First-principles data

compound; symmetry; system; functional; remark; result
ScN; Fm-3m; (100) surface, 15.7 Å slab, relaxed in the 1×1 cell, cut between atomic planes 2.25 Å apart, with Sc and N outermost on both sides, for the outermost N atom; DFT-r2SCAN; -; "outward displacement from the ideal bulk position -0.06 Å; lateral atomic relaxation from the bulk-truncated position 0.00 Å; Bader charge -1.88 e; minimum N-Sc distance 2.19 Å"
VC (110); #225; 16.1 Å slab model cleaved across an interlayer gap of 1.47 Å, relaxed with (1×1) periodicity, each face ending in V and C, C atom 1.48 Å deeper than the atom nearest the vacuum; DFT-r2SCAN; "r2SCAN probably overstates the clean faces' magnetism; the slab has begun to turn into another phase"; "outward displacement from the ideal bulk position 0.03 Å; lateral atomic relaxation from the bulk-truncated position 0.00 Å; Bader charge -1.65 e; minimum C-V distance 1.926 Å"
AlSb (100); #216; relaxed 18.5 Å slab, p(1×1), cleavage between layers spaced 1.54 Å, Al and Sb terminations, Al-terminated surface, uppermost Sb atom; DFT-r2SCAN; "the clean faces are a reconstruction, which may need heat to form; may depend on the slab's thickness"; "outward displacement from the ideal bulk position 0.23 Å; lateral atomic relaxation from the bulk-truncated position 0.04 Å; Bader charge -1.25 e; minimum Sb-Al distance 2.74 Å"
TaN (10-10); #189; ε-phase structure, 18.0 Å slab, relaxed in the 1×1 cell, cut between atomic planes 1.50 Å apart, with Ta and N outermost on one side and Ta on the other, on the side cut with Ta outermost, for the outermost Ta atom; DFT-r2SCAN; "r2SCAN probably overstates the clean faces' magnetism; may depend on the slab's thickness"; "outward displacement from the ideal bulk position -0.17 Å; lateral atomic relaxation from the bulk-truncated position 0.12 Å; Bader charge 1.45 e; minimum Ta-N distance 2.069 Å; atomic moment μat 0.36 μ_B"
TiSi; Pnma; (101) surface, FeB-type structure, axes b < c < a, 15.8 Å slab, relaxed in the 1×1 cell, cut between atomic planes 0.38 Å apart, with Ti outermost on both sides, for the Ti atom 1.14 Å below the outermost atom; DFT-r2SCAN; r2SCAN probably overstates the clean faces' magnetism; "outward displacement from the ideal bulk position 0.03 Å; lateral atomic relaxation from the bulk-truncated position 0.04 Å; Bader charge 1.25 e; minimum Ti-Si distance 2.653 Å"
CoSi (110); #198; B20 structure, 15.5 Å slab, relaxed in the 1×1 cell, cut between atomic planes 0.39 Å apart, with Si outermost on both sides, for the Co atom 0.62 Å below the outermost atom; DFT-r2SCAN; r2SCAN probably overstates the clean faces' magnetism; "outward displacement from the ideal bulk position -0.07 Å; lateral atomic relaxation from the bulk-truncated position 0.07 Å; Bader charge -0.42 e; minimum Co-Si distance 2.25 Å; atomic moment μat 0.68 μ_B"
Co; #194; step edge parallel to [1-210] (vicinal tilt toward (10-10)) between (10-11) terraces, 10-fold coordinated Co atom (cutoff 2.92 Å) on the unreconstructed (40-43) vicinal surface, monolayer-high steps, 17.0 Å wide terraces with closely spaced top two planes, edge termination second lowest in PBEsol energy, with 6-fold coordinated Co as its least coordinated atom; DFT-PBEsol; -; "z − z_bulk (z along the outward normal of the vicinal surface) 0.09 Å; mean bond-length relaxation (d − d_bulk)/d_bulk 0.2 %; centre of the occupied d band (εd − EF) -2.12 eV; atomic moment μat 1.70 μ_B"
AlN (11-22); #186; wurtzite structure, 18.4 Å slab, relaxed in the 1×1 cell, a corrugated cut whose sides interlock by 0.31 Å, with Al outermost on one side and N on the other, on the side cut with Al outermost, for the Al atom 0.93 Å below the outermost atom; DFT-r2SCAN; may depend on the slab's thickness; "outward displacement from the ideal bulk position 0.07 Å; lateral atomic relaxation from the bulk-truncated position 0.15 Å; Bader charge 2.03 e; minimum Al-N distance 1.833 Å; atomic moment μat 0.04 μ_B"
Ni; #225; surface step with line direction [010] on the (100) plane, vicinal (401), 6.9 Å terraces, step height 1 ML, no reconstruction, avg. over Ni sites with CN = 8 for r_cut = 2.94 Å; DFT-PBEsol; -; "z − z_bulk (z along the outward normal of the vicinal surface) -0.06 Å; mean bond-length relaxation (d − d_bulk)/d_bulk -1.3 %; centre of the occupied d band (εd − EF) -1.73 eV; atomic moment μat 0.73 μ_B"